Calculated properties

According to optB88-vdW on rev-vdW-DF2 geometries, an ordered monolayer of the alcohol C4H10O (R-OH → RO* + ½ H2, R = butyl) on clean Ir(111) single-crystal surface (coverage 4.49 molecules nm⁻², 2 per surface cell) (remark: not checked against measurements; a thicker slab probably binds a little more strongly) has an average reaction energy per adsorbate (uncoated surface and gas as reference, negative = favourable) of -0.42 eV.